Simulation summary

When Tl2InGaSe4 (space group #82) is calculated with r2SCAN shifted to the HSE06 gap+SOC, the RI (long-wavelength limit) is 2.83, the electronic dielectric constant is 8.01, the refractive index at a wavelength of 589 nm is 3.29, the birefringence Δn at long wavelengths is 0.418, the refractive-index anisotropy at 589 nm is 0.596 and the energy at which direct absorption first reaches 1 per micrometre is 2.35 eV.

We ran r2SCAN shifted to the HSE06 gap on CuCrSe2 (space group #160) and found that its RI (long-wavelength limit) is 3.37, its electronic dielectric constant is 11.4, its refractive index at a wavelength of 589 nm is 4.07, its birefringence Δn at long wavelengths is 0.104, its refractive-index anisotropy at 589 nm is 0.294 and its energy at which direct absorption first reaches 1 per micrometre is 1.68 eV.